| compound | theory | remark | result |
|---|---|---|---|
| Fm-3m ZrN(100) on Pm-3m ErMg(100) | r2SCAN+rVV10 | - | separation work 2.14 J m⁻²; shortest interatomic distance across the interface 2.35 Å; Φ(ZrN) − Φ(ErMg) -0.90 eV |
| tetragonal Hf3Te2 (001)/tetragonal BaHBr (001) junction | r2SCAN+rVV10 | this method failed a lab check: work of separation | separation work 0.24 J m⁻² |
| Li(110) on Zr-ended SrZrO3(101) (orthorhombic perovskite structure) | r2SCAN+rVV10 | this method failed a lab check: a work of adhesion's change between two substrates | ideal work of separation (W_sep) 1.13 J m⁻²; adhesion work (no more than twice the surface energy of the metal) 1.10 J m⁻²; contact angle θ 0 degrees |
| monoclinic Y2MoO6 (100)/tetragonal HfO2 (100) junction | r2SCAN+rVV10 | - | separation work 1.74 J m⁻²; shortest interatomic distance across the interface 2.07 Å; interfacial dipole 0.48 eV |
| rhombohedral Sb (0001)/cubic Mg2Si (111) junction | r2SCAN+rVV10 | this method failed a lab check: work of separation | separation work 0.68 J m⁻² |
| cubic HoTe (100)/cubic NdPt2 (100) junction | r2SCAN+rVV10 | - | separation work 1.91 J m⁻²; shortest interatomic distance across the interface 2.64 Å; Φ(HoTe) − Φ(NdPt2) -0.96 eV |
| cubic Y2C3 (100)/tetragonal Cu2ZnGeTe4 (001) junction | r2SCAN+rVV10 | this method failed a lab check: work of separation | separation work 2.23 J m⁻² |
| F-43m NiMnSb(110) on F-43m TiCoSb(110) | r2SCAN+rVV10 | this method failed a lab check: work of separation | separation work 3.58 J m⁻² |
| tetragonal Mn3Ga (112)/rhombohedral Al2O3 (01-12) junction | r2SCAN+rVV10 | this method failed a lab check: work of separation | separation work 1.30 J m⁻² |
| cubic Rb3AuO (110)/rhombohedral KNdTe2 (10-14) junction | r2SCAN+rVV10 | - | separation work 0.53 J m⁻²; shortest interatomic distance across the interface 2.05 Å; interfacial dipole -2.20 eV |
| hexagonal Pt2B (0001)/tetragonal Cu2HgGeS4 (110) junction | r2SCAN+rVV10 | this method failed a lab check: work of separation | separation work 1.74 J m⁻² |
| cubic Au (111)/hexagonal Cr2AlC (0001) junction | r2SCAN+rVV10 | - | separation work 3.97 J m⁻²; shortest interatomic distance across the interface 2.78 Å; Φ(Au) − Φ(Cr2AlC) 0.65 eV |
| I-42d CuGaS2(101) on P-3m1 SnS2(0001) | r2SCAN+rVV10 | - | separation work 0.29 J m⁻²; shortest interatomic distance across the interface 2.22 Å; interfacial dipole 0.01 eV |
| Ir(001) on YF3(001) (β-YF3 structure) | r2SCAN+rVV10 | this method failed a lab check: a work of adhesion's change between two substrates | ideal work of separation (W_sep) 0.88 J m⁻²; adhesion work (no more than twice the surface energy of the metal) 0.88 J m⁻²; contact angle θ 139 degrees |
| orthorhombic YScO3 (001)/cubic GaAs (110) junction | r2SCAN+rVV10 | - | separation work 1.48 J m⁻²; shortest interatomic distance across the interface 1.94 Å; interfacial dipole -0.95 eV |
| AgMg(110) on TiSi-ended Ti5Si3(0001) (Mn5Si3 structure) | r2SCAN+rVV10 | - | ideal work of separation (W_sep) 2.14 J m⁻²; adhesion work (no more than twice the surface energy of the metal) 2.14 J m⁻²; contact angle θ 16 degrees; interface distance d_int 2.12 Å |
| tetragonal HgCdTe2 (001) [zincblende (100)]/cubic Mg2Ge (110) junction | r2SCAN+rVV10 | - | separation work 0.73 J m⁻²; shortest interatomic distance across the interface 2.72 Å; interfacial dipole 0.14 eV |
| P21/m TaSe3(10-1) on R-3m LaSb5O12(10-11) | r2SCAN+rVV10 | this method failed a lab check: work of separation | separation work 0.36 J m⁻² |
| cubic NdS (100)/cubic LuMg (100) junction | r2SCAN+rVV10 | - | separation work 1.49 J m⁻²; shortest interatomic distance across the interface 2.64 Å; Φ(NdS) − Φ(LuMg) -0.83 eV |
| rhombohedral CuAlO2 (01-12)/cubic TiCoSb (110) junction | r2SCAN+rVV10 | - | separation work 1.72 J m⁻²; shortest interatomic distance across the interface 2.08 Å; interfacial dipole -0.41 eV |
| I4/mmm In(101) on Fm-3m Co2MnSi(111) | r2SCAN+rVV10 | - | separation work 2.83 J m⁻²; shortest interatomic distance across the interface 2.52 Å; Φ(In) − Φ(Co2MnSi) -0.01 eV |
| NaNbCl6 homobilayer | r2SCAN+rVV10 | - | interfacial work of separation 0.227 J m⁻²; shear stiffness per unit area 15.2 GPa/nm; gap between the layers' outermost nuclei 0.113 Å |
| Fm-3m TiC(100) on F-43m ScAuSn(100) | r2SCAN+rVV10 | this method failed a lab check: work of separation | separation work 1.46 J m⁻² |
| trigonal Ta2N (10-10)/orthorhombic CsCuO (100) junction | r2SCAN+rVV10 | this method failed a lab check: work of separation | separation work 1.53 J m⁻² |
| cubic ZrN (100)/hexagonal BeO (11-20) junction | r2SCAN+rVV10 | this method failed a lab check: work of separation | separation work 2.53 J m⁻² |
| cubic Ir (111)/orthorhombic Si2CN4 (100) junction | r2SCAN+rVV10 | this method failed a lab check: work of separation | separation work 2.04 J m⁻² |
| tetragonal BaO2 (001)/cubic KH (100) junction | r2SCAN+rVV10 | - | separation work 0.67 J m⁻²; shortest interatomic distance across the interface 2.47 Å; interfacial dipole 1.06 eV |
| hexagonal Ti2AlN (0001)/orthorhombic GdAlO3 (110) junction | r2SCAN+rVV10 | this method failed a lab check: work of separation | separation work 2.37 J m⁻² |
| hexagonal FeSn (0001)/hexagonal GaN (10-10) junction | r2SCAN+rVV10 | this method failed a lab check: work of separation | separation work 2.09 J m⁻² |
| cubic PbSe (110)/trigonal SiO2 (01-11) junction | r2SCAN+rVV10 | - | separation work 0.26 J m⁻²; shortest interatomic distance across the interface 2.13 Å; interfacial dipole -0.93 eV |
| rhombohedral CaSnF6 (01-12)/SiC (111)B (F-43m) junction | r2SCAN+rVV10 | - | separation work 1.58 J m⁻²; shortest interatomic distance across the interface 1.78 Å; interfacial dipole 0.33 eV |
| Al (111)/rock salt-structured NaF (001) | r2SCAN+rVV10 | this method failed a lab check: a work of adhesion's change between two substrates | ideal work of separation (W_sep) 0.29 J m⁻²; adhesion work (no more than twice the surface energy of the metal) 0.29 J m⁻²; contact angle θ 136 degrees |